DFT results

* substrate-free Hf0.5Zr0.5O2 film 8 cation layers thick, cut parallel to the (-101) plane of the monoclinic P21/c crystal, alternating Hf and Zr planes, bare surfaces: HSE06 on r2SCAN+rVV10 geometries (remark: not checked against measurements) surface energy (mean of both faces) 1.4 J/m^2, energy with respect to the bulk monoclinic (P21/c) phase 385.6 meV per cation, absolute electrostatic potential energy difference between the vacuum regions on either side of the slab 0.00 eV
* vacuum-separated ZrO2 (100) slab containing 6 cation planes and constructed from the non-centrosymmetric orthorhombic structure (space group Pca2_1), polarization axis c, +1.5% applied biaxial strain, adsorbate-free: r2SCAN on r2SCAN+rVV10 geometries (remark: not checked against measurements; it may have no barrier to the lower form; only metastable) surface energy (mean of both faces, relative to the equally strained crystal) 1.5 J/m^2, formation energy from unstrained monoclinic (P21/c) bulk 475.1 meV per cation, absolute electrostatic potential energy difference between the vacuum regions on either side of the slab 0.00 eV
* a free-standing (-101) film of 8 cation layers cut from monoclinic (P21/c) HfO2, with 1 × (O added as a peroxide) on each face per 35 Å² cell: HSE06 on r2SCAN+rVV10 geometries (remark: not checked against measurements) surface energy (mean of both faces, relative to the crystal and free O2 at 0 K) 1.5 J/m^2, relative energy (references: bulk monoclinic P21/c and free O2, 0 K) 412.4 meV per cation, ΔE per O added as peroxide (from bare film + O2, ΔE < 0 favourable) 0.123 eV, absolute electrostatic potential energy difference between the vacuum regions on either side of the slab 0.00 eV, ionization energy shift with respect to the bare film (referenced to the bulk band edge, average of both faces) 1.44 eV
* a free-standing (110) film of 10 cation layers cut from rock salt (Fm-3m) MgO, 2×2 cell, with 5 H2O taken up on each face per 50 Å² cell: LDA on r2SCAN+rVV10 geometries (remark: the same calculation in r2SCAN+rVV10 missed its lab check) surface energy (mean of both faces, relative to the crystal and free H2O at 0 K) -1.0 J/m^2, average adsorption energy E_ads per H2O molecule, referenced to the clean slab (negative if favourable) -2.221 eV
* substrate-free ultrathin film of anatase-type TiO2 (parent space group I41/amd, (112) orientation, 6 cation layers), with 1 NH in place of 1 O per face in a 29 Å² surface unit cell: one-shot HSE06 on r2SCAN+rVV10 orbitals and geometries (remark: not checked against measurements) surface energy (mean of both faces, relative to the crystal and free NH3 and H2O at 0 K) 1.4 J/m^2, reaction energy relative to the bare film per O replaced by NH, with NH3 consumed and H2O released (negative if favorable) 1.038 eV